{"compound": "Sn-doped m-ZrO2 (P21/c), 6.25 cat% Sn", "system": "epitaxially strained to the (111) plane of the polar phase at 0% biaxial strain, in its own lowest-energy orientation, single Zr30Sn2O64 SQS", "method": "r²SCAN+rVV10", "remark": "the monoclinic phase is strongly distorted", "effective coordination number of tin": 5.9, "d_mean(Sn), bond length [angstrom]": 2.072, "effective coordination number of zirconium": 6.2, "d_mean(Zr), bond length [angstrom]": 2.129, "effective coordination number of oxygen": 3.2, "d_mean(O), bond length [angstrom]": 2.129}